First-principles data

According to r2SCAN, the Co₃NiPt₄ (001) surface (space group #99) has a surface energy of 1.79 J m-2.